Calculated properties

FeRh10B3 (iron rhodium boride) [#225], transition: Curie by r2SCAN linear response → magnon bandwidth by linear response 24 meV